First-principles data

r2SCAN+rVV10 gives Si2H6 adsorbate on a substrate-free WSe2 monolayer (molecularly adsorbed at 0.66 per nm²) a ΔE_vac on adsorption of 0.00 eV.